ordered W0.25Mo0.75N (space group P2/m, #10) | r2SCAN (remark: doubtful: it includes the strain energy of another functional's geometry) | E_form -0.4 eV atom⁻¹
PdLi2H4 (space group I4/mmm, #139), -3% biaxial strain in the (001) plane | HSE06@PBE (remark: doubtful: the step to a band edge, which was taken from another method's bands, may not hold here) | theoretical E_gap 2.1 eV
Ti2Si3C5 (space group P3m1, #156), at 4 GPa | r2SCAN | volumetric strain -1.940 %
WTeSe, two-dimensional crystal | PBEsol (remark: without LO-TO splitting) | top zone-centre optical mode 284 cm-1